| Crystal | Space group | measured | Method | Remark | Result |
|---|---|---|---|---|---|
| W2NbC3 (tungsten niobium carbide) | Immm, No. 71 | - | PET-OMAD-S (machine-learned potential) | - | VRH shear modulus G 148.2 GPa; aggregate Young's modulus Y (VRH) 386.7 GPa; ν_VRH 0.305; longitudinal sound velocity v_l (polycrystalline) 6.360 km s⁻¹; isotropic aggregate V_S 3.368 km s⁻¹; elastic-constant Debye temperature T_D 511.4 K |
| Ir3CdN (iridium cadmium nitride) | Pm-3m, No. 221 | - | PET-OMat-S (machine-learned potential) | - | VRH shear modulus G 64.46 GPa; aggregate Young's modulus Y (VRH) 177.0 GPa; c11 324.5 GPa; c12 186.5 GPa; c44 61.60 GPa; ν_VRH 0.373 |
| ordered Ga0.5Al0.5Sb | R3m, No. 160 | - | DFT (PBE) | - | VRH shear modulus G 29.46 GPa; aggregate Young's modulus Y (VRH) 72.90 GPa; c11 90.18 GPa; c12 26.51 GPa; c13 21.96 GPa; c33 94.86 GPa |
| ZnCd3Te4 | P-43m | - | DFT (r2SCAN) | - | VRH shear modulus G 16.54 GPa; aggregate Young's modulus Y (VRH) 43.93 GPa; c11 56.29 GPa; c12 35.81 GPa; c44 22.80 GPa |
| ordered In0.75Ga0.25Sb | P-43m, No. 215 | - | MACE-MPA-0+D3(BJ) (machine-learned potential) | - | VRH shear modulus G 18.77 GPa; aggregate Young's modulus Y (VRH) 49.73 GPa; c11 61.23 GPa; c12 40.26 GPa; c44 27.71 GPa; ν_VRH 0.325 |
| InAlO3 | R32 | - | DFT (PBE) | - | VRH shear modulus G 84.42 GPa; aggregate Young's modulus Y (VRH) 220.1 GPa; c11 331.1 GPa; c12 157.4 GPa; c13 108.8 GPa |
| La2GaAlO6 | P4/mmm | - | PET-OMat-S (machine-learned potential) | - | VRH shear modulus G 109.8 GPa; aggregate Young's modulus Y (VRH) 274.5 GPa; c11 312.1 GPa; c12 119.3 GPa; c13 118.7 GPa; c33 309.4 GPa |
| Hg2ZnS2Se | P3m1 | - | PET-OMAD-S (machine-learned potential) | - | VRH shear modulus G 18.27 GPa; aggregate Young's modulus Y (VRH) 49.63 GPa; c11 81.71 GPa; c12 41.87 GPa; c13 43.44 GPa; c33 109.0 GPa |
| CdHgSSe | P3m1, No. 156 | - | RPBE | - | VRH shear modulus G 13.51 GPa; aggregate Young's modulus Y (VRH) 36.54 GPa; c11 60.89 GPa; c12 34.91 GPa; c13 28.09 GPa; c33 68.47 GPa |
| rock-salt lanthanum monosulphide | - | - | SevenNet-l3i5 (machine-learned potential) | - | VRH shear modulus G 29.59 GPa; aggregate Young's modulus Y (VRH) 79.39 GPa; c11 183.7 GPa; c12 33.28 GPa; c44 13.97 GPa; ν_VRH 0.341 |
| Sr2HfPbO6 | Fm-3m | - | MACE-MPA-0+D3(BJ) (machine-learned potential) | - | VRH shear modulus G 77.17 GPa; aggregate Young's modulus Y (VRH) 197.0 GPa; c11 283.2 GPa; c12 78.42 GPa; c44 63.78 GPa; ν_VRH 0.276 |
| Ca6BiSbN2 | Fm-3m | - | PET-OMat-S (machine-learned potential) | - | VRH shear modulus G 47.77 GPa; aggregate Young's modulus Y (VRH) 110.9 GPa; c11 116.0 GPa; c12 23.81 GPa; c44 48.93 GPa; ν_VRH 0.161 |
| Al3Ga3As4Bi2 | Cm | - | PET-OMAD-S+D3(BJ) (machine-learned potential) | - | VRH shear modulus G 28.95 GPa; aggregate Young's modulus Y (VRH) 74.84 GPa; ν_VRH 0.292; longitudinal sound velocity v_l (polycrystalline) 4.172 km s⁻¹; isotropic aggregate V_S 2.260 km s⁻¹; elastic-constant Debye temperature T_D 258.2 K |
| ZrMo5N6 (zirconium molybdenum nitride) | C2/m, No. 12 | - | PET-OMAD-S (machine-learned potential) | - | VRH shear modulus G 185.0 GPa; aggregate Young's modulus Y (VRH) 465.7 GPa; ν_VRH 0.259; longitudinal sound velocity v_l (polycrystalline) 7.974 km s⁻¹; isotropic aggregate V_S 4.548 km s⁻¹; elastic-constant Debye temperature T_D 695.4 K |
| ScY2AlO6 (scandium yttrium aluminum oxide) | P-6m2, No. 187 | - | DFT (PBE) | - | VRH shear modulus G 73.55 GPa; aggregate Young's modulus Y (VRH) 191.3 GPa; c11 241.9 GPa; c12 120.7 GPa; c13 118.0 GPa |
| AsGaInSb | P3m1, No. 156 | - | PET-MAD-S 1.6 (machine-learned potential) | - | VRH shear modulus G 28.44 GPa; aggregate Young's modulus Y (VRH) 72.17 GPa; c11 93.03 GPa; c12 36.77 GPa; c13 24.14 GPa; c33 112.7 GPa |
| As2In3P | Imm2, No. 44 | - | PET-MAD-S 1.6 (machine-learned potential) | - | VRH shear modulus G 25.72 GPa; aggregate Young's modulus Y (VRH) 67.30 GPa; ν_VRH 0.308; Vickers hardness (empirical model) 3.883 GPa; longitudinal sound velocity v_l (polycrystalline) 4.189 km s⁻¹; isotropic aggregate V_S 2.205 km s⁻¹ |
| GaAl2P3 | P3m1 | - | PET-MAD-S 1.6 (machine-learned potential) | - | VRH shear modulus G 47.88 GPa; aggregate Young's modulus Y (VRH) 119.7 GPa; c11 153.2 GPa; c12 47.95 GPa; c13 38.15 GPa; c33 163.5 GPa |
| B3InN4 | P-43m, No. 215 | - | RPBE+D3 | - | VRH shear modulus G 145.6 GPa; aggregate Young's modulus Y (VRH) 368.5 GPa; c11 438.9 GPa; c12 173.0 GPa; c44 154.7 GPa |
| CLi2Se3 | P63/mcm, No. 193 | - | MACE-MPA-0 (machine-learned potential) | doubtful: it relaxed to a cell whose proportions differ from the given one's by over 8% | VRH shear modulus G 15.04 GPa; aggregate Young's modulus Y (VRH) 38.90 GPa; c11 60.34 GPa; c12 33.07 GPa; c13 13.51 GPa; c33 48.40 GPa |
| AsGaNSc | P3m1, No. 156 | - | PET-MAD-S 1.6 (machine-learned potential) | - | VRH shear modulus G 41.00 GPa; aggregate Young's modulus Y (VRH) 107.3 GPa; c11 172.2 GPa; c12 79.42 GPa; c13 51.19 GPa; c33 141.8 GPa |
| Sr3ZnO4 (strontium zinc oxide) | Pm-3m, No. 221 | - | MACE-MPA-0+D3(BJ) (machine-learned potential) | - | VRH shear modulus G 64.72 GPa; aggregate Young's modulus Y (VRH) 159.5 GPa; c11 204.5 GPa; c12 46.76 GPa; c44 56.71 GPa; ν_VRH 0.232 |
| cadmium(II) telluride | - | shear modulus = 14.2 GPa, Young's modulus = 37 GPa (zincblende), C44 = 20.95 GPa (zincblende, 77 K), transverse speed of sound = 1.7 km/s (zincblende, 300 K), Debye temperature = 162 K | optB88-vdW | - | VRH shear modulus G 12.70 GPa; aggregate Young's modulus Y (VRH) 34.64 GPa; c44 18.28 GPa; isotropic aggregate V_S 1.517 km s⁻¹; elastic-constant Debye temperature T_D 153.9 K |
| GaInAsBi | P3m1 | - | MACE-MPA-0 (machine-learned potential) | - | VRH shear modulus G 15.92 GPa; aggregate Young's modulus Y (VRH) 42.43 GPa; c11 63.87 GPa; c12 34.32 GPa; c13 27.72 GPa; c33 73.87 GPa |